DFT results

Crystal	Symmetry	Case	Functional	Remark	Mean electron effective mass [m_e]	measured
WMoTe4	Pmmn	under uniaxial strain of +1.5% in the [001] direction	DFT-PBE	doubtful	0.63	-
Sb4S3Se3	Pmc21	ε = +3.6% along [001], all other strain components zero	PBE+D3(BJ)	-	0.36	-
K2Te3	Pnma	+1.2% [010]/[001] shear strain	DFT-PBEsol	-	0.21	-
GeSiO4	I-4	-2.4% biaxial strain in the (110) plane	revTPSS	-	0.53	-
CdGe2I6	P-3m1	-	DFT (LDA)	-	0.55	-
RbCdF3	Pm-3m	-2.25% isotropic strain within the (110) plane	DFT-PBE	-	0.43	-
CuAlSiO4	I212121	under an applied pressure of 3 GPa	DFT-r2SCAN	-	0.46	-
Mg3Cd3S4Se2	Cm	+2.25% shear strain between [010] and [001]	AM05	doubtful	0.26	-
Ba2SrTi3O9	Cmmm	-1% isotropic strain within the (001) plane	DFT-r2SCAN	-	0.62	-
Li2TaNbO6	R3	+1% isotropic strain within the (0001) plane	GLLB-SC	doubtful	1.80	-
HgMg4Te5	I-4	-	vdW-DF-cx	-	0.17	-
MgVAsO6	Cm	under an applied pressure of 3 GPa	optB88-vdW	-	1.25	-
PbSi5N8	Pm	-	AM05	-	0.62	-
BaNb2P2O11	R-3m	-	DFT-PBE	-	0.76	-
BaSeTe	Cc	-	DFT-PBEsol	-	0.13	-
cubic perovskite BaZrO3	-	+2.25% [001]/[110] shear strain	optB88-vdW	-	0.50	-
cubic BaSnO3	-	-	DFT-r2SCAN	-	0.19	BaSnO3 (cubic perovskite, Pm-3m): electron mass 0.19 m_e (film, 1.6e+19 carriers per cm³, at or below this carrier density)
wurtzite MgO	P63mc	-	SCAN	-	0.36	-
SiO2	C2/c	-	DFT-PBE	-	0.55	SiO2 (amorphous): electron mass 0.5 m_e (film, tunnelling effective mass, thermally grown thin oxide, Fowler-Nordheim tunnelling)
Ag2TaNbO6	C2	-	DFT-PBE	-	0.74	-
PbSnBr2I2	Pm	+2.4% biaxial strain in the (001) plane	rev-vdW-DF2	-	0.43	-
Ga6TeSe2S3	-	freestanding sheet, -1.6% uniaxial strain along the shortest lattice vector	DFT-PBEsol	-	0.19	-
Al3GaSb2As2	Fmm2	-	RPBE	doubtful	0.06	-
huntite-type LaFe3B4O12	-	-	DFT-r2SCAN	not the ground state; doubtful	7.86	-